alpha-Al$_2$O$_3$ (space group R$\bar{3}$c, #167), aluminum self-interstitial ($\mathrm{Al_{i}}$), spin magnetic moments of 1 and 0 μB in charge states +2 and +1, respectively | DD-r²SCAN (remark: one charge is never the lowest (negative U); such values missed their lab check) | E$_{rel}$ (q = +2, from the q = +1 geometry) 2.02 eV | Huang–Rhys factor on the q = +2 potential energy surface, starting from the q = +1 structure 29 | effective vibrational energy ħΩ of the charge +2 state along the +2/+1 configuration coordinate 64 meV | E$_{rel}$ (q = +1, from the q = +2 geometry) 1.99 eV | Huang–Rhys factor on the q = +1 potential energy surface, starting from the q = +2 structure 29 | effective vibrational energy ħΩ of the charge +1 state along the +2/+1 configuration coordinate 63 meV
cubic Sc2O3 (space group Ia-3), N on O's site, net spin 1 μB at charge +4 and 2 μB at charge +3, in a metastable form at charge +3 | HSE06 (remark: it has rearranged away from the named sites; one charge is never the lowest (negative U); a lower electronic state was found; such values missed their lab check) | E$_{rel}$ (q = +4, from the q = +3 geometry) 1.17 eV | Huang–Rhys factor on the q = +4 potential energy surface, starting from the q = +3 structure 27 | effective vibrational energy ħΩ of the charge +4 state along the +4/+3 configuration coordinate 38 meV | E$_{rel}$ (q = +3, from the q = +4 geometry) 1.15 eV | Huang–Rhys factor on the q = +3 potential energy surface, starting from the q = +4 structure 25 | effective vibrational energy ħΩ of the charge +3 state along the +4/+3 configuration coordinate 39 meV
bixbyite Y$_2$O$_3$, silicon-on-yttrium substitution ($\mathrm{Si_{Y}}$), Y site with O coordination number 6 and average bond distance 2.28 Å, supercell moment 1 μB for charge 0, 0 μB for charge -1, metastable atomic arrangement for charge 0 | HSE06 (remark: it has rearranged away from the named sites; one charge is never the lowest (negative U); such values missed their lab check) | E$_{rel}$ (q = 0, from the q = -1 geometry) 1.45 eV | Huang–Rhys factor on the q = 0 potential energy surface, starting from the q = -1 structure 33 | effective vibrational energy ħΩ of the charge 0 state along the 0/-1 configuration coordinate 40 meV | E$_{rel}$ (q = -1, from the q = 0 geometry) 1.46 eV | Huang–Rhys factor on the q = -1 potential energy surface, starting from the q = 0 structure 31 | effective vibrational energy ħΩ of the charge -1 state along the 0/-1 configuration coordinate 44 meV
rutile SnO2 (space group P42/mnm), Os on Sn's site, net spin 3 μB at charge +1 and 2 μB at charge 0 | r2SCAN (remark: such values missed their lab check) | E$_{rel}$ (q = +1, from the q = 0 geometry) 0.63 eV | Huang–Rhys factor on the q = +1 potential energy surface, starting from the q = 0 structure 13 | effective vibrational energy ħΩ of the charge +1 state along the +1/0 configuration coordinate 38 meV | E$_{rel}$ (q = 0, from the q = +1 geometry) 0.62 eV | Huang–Rhys factor on the q = 0 potential energy surface, starting from the q = +1 structure 13 | effective vibrational energy ħΩ of the charge 0 state along the +1/0 configuration coordinate 38 meV
4H-SiC, complex of a scandium-on-silicon substitution and interstitial hydrogen ($\mathrm{Sc_{Si}}$–$\mathrm{H_{i}}$), quasi-cubic (k) Si site, total magnetic moment 1 μB for q = -1 and 0 μB for q = -2, metastable configuration for q = -1 | HSE06 (remark: one charge is never the lowest (negative U); such values missed their lab check) | E$_{rel}$ (q = -1, from the q = -2 geometry) 0.44 eV | Huang–Rhys factor on the q = -1 potential energy surface, starting from the q = -2 structure 8.9 | effective vibrational energy ħΩ of the charge -1 state along the -1/-2 configuration coordinate 43 meV | E$_{rel}$ (q = -2, from the q = -1 geometry) 0.68 eV | Huang–Rhys factor on the q = -2 potential energy surface, starting from the q = -1 structure 11 | effective vibrational energy ħΩ of the charge -2 state along the -1/-2 configuration coordinate 56 meV
wurtzite ZnO, gold-on-zinc substitution ($\mathrm{Au_{Zn}}$), spin magnetic moments of 1 and 0 μB in charge states +2 and +1, respectively | HSE06 (remark: such values missed their lab check) | E$_{rel}$ (q = +2, from the q = +1 geometry) 0.58 eV | Huang–Rhys factor on the q = +2 potential energy surface, starting from the q = +1 structure 18 | effective vibrational energy ħΩ of the charge +2 state along the +2/+1 configuration coordinate 25 meV | E$_{rel}$ (q = +1, from the q = +2 geometry) 0.67 eV | Huang–Rhys factor on the q = +1 potential energy surface, starting from the q = +2 structure 20 | effective vibrational energy ħΩ of the charge +1 state along the +2/+1 configuration coordinate 28 meV
beta-Ga2O3 (space group C2/m), Mg on Ga's site next to a vacancy of Ga, on the Ga site with 4 O neighbours at a mean 1.84 Å and the Ga site with 6 O neighbours at a mean 2.00 Å, net spin 1 μB at charge +1 and 2 μB at charge 0, in a metastable form at charge +1 and 0 | DD-r²SCAN (remark: the same atoms are lower as another defect; may be a broken-symmetry spin state; one charge is never the lowest (negative U); the pair isn't bound at some charges; such values missed their lab check) | E$_{rel}$ (q = +1, from the q = 0 geometry) 1.29 eV | Huang–Rhys factor on the q = +1 potential energy surface, starting from the q = 0 structure 31 | effective vibrational energy ħΩ of the charge +1 state along the +1/0 configuration coordinate 37 meV | E$_{rel}$ (q = 0, from the q = +1 geometry) 1.32 eV | Huang–Rhys factor on the q = 0 potential energy surface, starting from the q = +1 structure 29 | effective vibrational energy ħΩ of the charge 0 state along the +1/0 configuration coordinate 40 meV
monoclinic HfO$_2$ (space group P2$_1$/c, #14), complex of a titanium-on-hafnium substitution and interstitial hydrogen ($\mathrm{Ti_{Hf}}$–$\mathrm{H_{i}}$), net magnetization 0 μB (q = -1), 1 μB (q = -2), metastable geometry for q = -1 | HISS (remark: one charge is never the lowest (negative U); the pair isn't bound at some charges; such values missed their lab check) | E$_{rel}$ (q = -1, from the q = -2 geometry) 1.14 eV | Huang–Rhys factor on the q = -1 potential energy surface, starting from the q = -2 structure 20 | effective vibrational energy ħΩ of the charge -1 state along the -1/-2 configuration coordinate 51 meV | E$_{rel}$ (q = -2, from the q = -1 geometry) 1.20 eV | Huang–Rhys factor on the q = -2 potential energy surface, starting from the q = -1 structure 22 | effective vibrational energy ħΩ of the charge -2 state along the -1/-2 configuration coordinate 48 meV
α-quartz SiO$_2$ (space group P3$_2$21, #154), complex of a phosphorus-on-silicon substitution and interstitial hydrogen ($\mathrm{P_{Si}}$–$\mathrm{H_{i}}$), spin magnetic moments of 0 and 1 μB in charge states +2 and +1, respectively | HISS (remark: it has rearranged away from the named sites; one charge is never the lowest (negative U); the pair isn't bound at some charges; from an extrapolated curve; such values missed their lab check) | E$_{rel}$ (q = +1, from the q = +2 geometry) 4.70 eV
wurtzite GaN (space group P63mc), Ca on Ga's site next to P on N's site, net spin 1 μB at charge +2 and 0 μB at charge +1, in a metastable form at charge +2 | DD-r²SCAN (remark: it has rearranged away from the named sites; one charge is never the lowest (negative U); such values missed their lab check) | E$_{rel}$ (q = +2, from the q = +1 geometry) 0.58 eV | Huang–Rhys factor on the q = +2 potential energy surface, starting from the q = +1 structure 17 | effective vibrational energy ħΩ of the charge +2 state along the +2/+1 configuration coordinate 29 meV | E$_{rel}$ (q = +1, from the q = +2 geometry) 0.79 eV | Huang–Rhys factor on the q = +1 potential energy surface, starting from the q = +2 structure 20 | effective vibrational energy ħΩ of the charge +1 state along the +2/+1 configuration coordinate 34 meV
HfZrO$_4$ (space group Pc, #7), strontium-on-hafnium substitution ($\mathrm{Sr_{Hf}}$), spin magnetic moments of 0 and 1 μB in charge states 0 and -1, respectively | HISS (remark: a lower electronic state was found; one charge is never the lowest (negative U); from an extrapolated curve; such values missed their lab check) | E$_{rel}$ (q = -1, from the q = 0 geometry) 4.85 eV | Huang–Rhys factor on the q = -1 potential energy surface, starting from the q = 0 structure 190
beta-Si$_3$N$_4$ (space group P6$_3$/m, #176), complex of a phosphorus-on-silicon substitution and a phosphorus-on-silicon substitution ($\mathrm{P_{Si}}$–$\mathrm{P_{Si}}$), spin magnetic moments of 0 and 1 μB in charge states 0 and -1, respectively | HSE06 (remark: it has rearranged away from the named sites; one charge is never the lowest (negative U); from an extrapolated curve; such values missed their lab check) | E$_{rel}$ (q = -1, from the q = 0 geometry) 1.56 eV | Huang–Rhys factor on the q = -1 potential energy surface, starting from the q = 0 structure 38
ZB InP, silver-on-indium substitution ($\mathrm{Ag_{In}}$), spin magnetic moments of 2 and 1 μB in charge states 0 and -1, respectively | HSE06 (remark: such values missed their lab check) | E$_{rel}$ (q = 0, from the q = -1 geometry) 0.11 eV | Huang–Rhys factor on the q = 0 potential energy surface, starting from the q = -1 structure 7.6 | effective vibrational energy ħΩ of the charge 0 state along the 0/-1 configuration coordinate 11 meV | E$_{rel}$ (q = -1, from the q = 0 geometry) 0.12 eV | Huang–Rhys factor on the q = -1 potential energy surface, starting from the q = 0 structure 8.3 | effective vibrational energy ħΩ of the charge -1 state along the 0/-1 configuration coordinate 12 meV
cubic diamond (C), complex of a germanium substitutional and interstitial hydrogen ($\mathrm{Ge_{C}}$–$\mathrm{H_{i}}$), net magnetization 1 μB (q = 0), 0 μB (q = -1), metastable geometry for q = 0 | r2SCAN (remark: the pair isn't bound at some charges; such values missed their lab check) | E$_{rel}$ (q = 0, from the q = -1 geometry) 0.13 eV | Huang–Rhys factor on the q = 0 potential energy surface, starting from the q = -1 structure 1.6 | effective vibrational energy ħΩ of the charge 0 state along the 0/-1 configuration coordinate 78 meV | E$_{rel}$ (q = -1, from the q = 0 geometry) 0.14 eV | Huang–Rhys factor on the q = -1 potential energy surface, starting from the q = 0 structure 1.7 | effective vibrational energy ħΩ of the charge -1 state along the 0/-1 configuration coordinate 81 meV
diamond cubic Si (space group Fd$\bar{3}$m, #227), complex of a gold substitutional and interstitial sodium ($\mathrm{Au_{Si}}$–$\mathrm{Na_{i}}$), net magnetization 0 μB (q = 0), 1 μB (q = -1), metastable geometry for q = 0 | r2SCAN (remark: the spin is unsure; a lower electronic state was found; such values missed their lab check) | E$_{rel}$ (q = 0, from the q = -1 geometry) 0.10 eV | Huang–Rhys factor on the q = 0 potential energy surface, starting from the q = -1 structure 6.7 | effective vibrational energy ħΩ of the charge 0 state along the 0/-1 configuration coordinate 15 meV | E$_{rel}$ (q = -1, from the q = 0 geometry) 0.08 eV | Huang–Rhys factor on the q = -1 potential energy surface, starting from the q = 0 structure 7.4 | effective vibrational energy ħΩ of the charge -1 state along the 0/-1 configuration coordinate 11 meV
hexagonal La2O3 (space group P-3m1), C on La's site, net spin 2 μB at charge +3 and 1 μB at charge +2 | HSE06 (remark: the same atoms are lower as another defect; from an extrapolated curve; such values missed their lab check) | E$_{rel}$ (q = +3, from the q = +2 geometry) 1.00 eV | Huang–Rhys factor on the q = +3 potential energy surface, starting from the q = +2 structure 36
InGaZnO$_4$ (space group P2/m, #10), complex of antisite gallium on the zinc sublattice and a vacancy on the indium sublattice ($\mathrm{Ga_{Zn}}$–$\mathrm{V_{In}}$), ordered cation arrangement, at the In site with 6 O nearest neighbours, mean distance 2.19 Å, net magnetization 1 μB in charge state +1 and 2 μB in charge state 0, metastable structure in charge state +1 | HISS (remark: may be a broken-symmetry spin state; one charge is never the lowest (negative U); the same atoms are lower as another defect; such values missed their lab check) | E$_{rel}$ (q = +1, from the q = 0 geometry) 1.46 eV | Huang–Rhys factor on the q = +1 potential energy surface, starting from the q = 0 structure 47 | effective vibrational energy ħΩ of the charge +1 state along the +1/0 configuration coordinate 27 meV | E$_{rel}$ (q = 0, from the q = +1 geometry) 1.54 eV | Huang–Rhys factor on the q = 0 potential energy surface, starting from the q = +1 structure 44 | effective vibrational energy ħΩ of the charge 0 state along the +1/0 configuration coordinate 32 meV
rutile (TiO$_2$), nickel-on-titanium substitution ($\mathrm{Ni_{Ti}}$), spin magnetic moments of 0 and 1 μB in charge states 0 and -1, respectively | HISS (remark: the same atoms are lower as another defect; the spin is unsure; a lower electronic state was found; depends on the cell's size; such values missed their lab check) | E$_{rel}$ (q = 0, from the q = -1 geometry) 1.13 eV | Huang–Rhys factor on the q = 0 potential energy surface, starting from the q = -1 structure 25 | effective vibrational energy ħΩ of the charge 0 state along the 0/-1 configuration coordinate 39 meV | E$_{rel}$ (q = -1, from the q = 0 geometry) 1.20 eV | Huang–Rhys factor on the q = -1 potential energy surface, starting from the q = 0 structure 26 | effective vibrational energy ħΩ of the charge -1 state along the 0/-1 configuration coordinate 41 meV
zircon-type ZrSiO$_4$, nitrogen-on-oxygen substitution ($\mathrm{N_{O}}$), net magnetization 1 μB (q = +2), 0 μB (q = +1), metastable geometry for q = +2 | HISS (remark: one charge is never the lowest (negative U); the same atoms are lower as another defect; such values missed their lab check) | E$_{rel}$ (q = +2, from the q = +1 geometry) 1.51 eV | Huang–Rhys factor on the q = +2 potential energy surface, starting from the q = +1 structure 29 | effective vibrational energy ħΩ of the charge +2 state along the +2/+1 configuration coordinate 47 meV | E$_{rel}$ (q = +1, from the q = +2 geometry) 1.57 eV | Huang–Rhys factor on the q = +1 potential energy surface, starting from the q = +2 structure 28 | effective vibrational energy ħΩ of the charge +1 state along the +2/+1 configuration coordinate 51 meV
m-ZrO$_2$, oxygen self-interstitial ($\mathrm{O_{i}}$), spin magnetic moments of 1 and 0 μB in charge states -1 and -2, respectively | HSE06 (remark: one charge is never the lowest (negative U); such values missed their lab check) | E$_{rel}$ (q = -1, from the q = -2 geometry) 1.54 eV | Huang–Rhys factor on the q = -1 potential energy surface, starting from the q = -2 structure 45 | effective vibrational energy ħΩ of the charge -1 state along the -1/-2 configuration coordinate 31 meV | E$_{rel}$ (q = -2, from the q = -1 geometry) 1.88 eV | Huang–Rhys factor on the q = -2 potential energy surface, starting from the q = -1 structure 52 | effective vibrational energy ħΩ of the charge -2 state along the -1/-2 configuration coordinate 33 meV
rock-salt MgO, hafnium-on-magnesium substitution ($\mathrm{Hf_{Mg}}$), spin magnetic moments of 1 and 2 μB in charge states +1 and 0, respectively | r2SCAN (remark: such values missed their lab check) | E$_{rel}$ (q = +1, from the q = 0 geometry) 1.21 eV | Huang–Rhys factor on the q = +1 potential energy surface, starting from the q = 0 structure 19 | effective vibrational energy ħΩ of the charge +1 state along the +1/0 configuration coordinate 56 meV | effective vibrational energy ħΩ of the charge 0 state along the +1/0 configuration coordinate 58 meV | PL FWHM (0 K, hole capture, initial charge 0) 0.67 eV
zinc-blende GeSi (space group F-43m), Pd on Si's site | HSE06 (remark: unreliable, as a larger cell changes the relaxation energy greatly) | Franck–Condon relaxation energy on hole trapping by the -1 charge state 0.17 eV
c-BN, silicon-on-boron substitution ($\mathrm{Si_{B}}$), spin magnetic moments of 0 and 1 μB in charge states +1 and 0, respectively | HISS (remark: one charge is never the lowest (negative U); from an extrapolated curve; such values missed their lab check) | E$_{rel}$ (q = 0, from the q = +1 geometry) 0.69 eV | Huang–Rhys factor on the q = 0 potential energy surface, starting from the q = +1 structure 11
bixbyite In$_2$O$_3$ (space group Ia$\bar{3}$, #206), complex of a zinc-on-indium substitution and interstitial hydrogen ($\mathrm{Zn_{In}}$–$\mathrm{H_{i}}$), In site with O coordination number 6 and average bond distance 2.19 Å, supercell moment 1 μB for charge +1, 0 μB for charge 0, metastable atomic arrangement for charge +1 | HISS (remark: such values missed their lab check) | E$_{rel}$ (q = +1, from the q = 0 geometry) 0.95 eV | Huang–Rhys factor on the q = +1 potential energy surface, starting from the q = 0 structure 30 | effective vibrational energy ħΩ of the charge +1 state along the +1/0 configuration coordinate 27 meV | E$_{rel}$ (q = 0, from the q = +1 geometry) 1.52 eV | Huang–Rhys factor on the q = 0 potential energy surface, starting from the q = +1 structure 41 | effective vibrational energy ħΩ of the charge 0 state along the +1/0 configuration coordinate 34 meV
tetragonal SrTiO$_3$, mercury-on-titanium substitution ($\mathrm{Hg_{Ti}}$), net magnetization 0 μB (q = 0), 1 μB (q = -1), metastable geometry for q = 0 | DD-r²SCAN (remark: one charge is never the lowest (negative U); depends on the cell's size; may include a distortion of the host itself; such values missed their lab check) | E$_{rel}$ (q = 0, from the q = -1 geometry) 1.03 eV | Huang–Rhys factor on the q = 0 potential energy surface, starting from the q = -1 structure 24 | effective vibrational energy ħΩ of the charge 0 state along the 0/-1 configuration coordinate 34 meV | E$_{rel}$ (q = -1, from the q = 0 geometry) 1.24 eV | Huang–Rhys factor on the q = -1 potential energy surface, starting from the q = 0 structure 29 | effective vibrational energy ħΩ of the charge -1 state along the 0/-1 configuration coordinate 36 meV
zinc-blende GaP (space group F-43m), Zr on Ga's site, net spin 1 μB at charge 0 and 2 μB at charge -1 | DD-r²SCAN (remark: such values missed their lab check) | E$_{rel}$ (q = 0, from the q = -1 geometry) 0.07 eV | Huang–Rhys factor on the q = 0 potential energy surface, starting from the q = -1 structure 3.0 | effective vibrational energy ħΩ of the charge 0 state along the 0/-1 configuration coordinate 20 meV | E$_{rel}$ (q = -1, from the q = 0 geometry) 0.07 eV | Huang–Rhys factor on the q = -1 potential energy surface, starting from the q = 0 structure 2.9 | effective vibrational energy ħΩ of the charge -1 state along the 0/-1 configuration coordinate 21 meV